[PBEsol on HSE06 geometries] 4H-carborundum (space group P6_3mc), (V_C–V_Si) defect complex, 4H polytype, charge 0, spin 1, on the hexagonal site of Si and the quasi-cubic site of C, about Cs symmetry (remark: the ground state is unsure): net spin on all the C atoms = 1.80 electrons, net spin on all the Si atoms = 0.20 electrons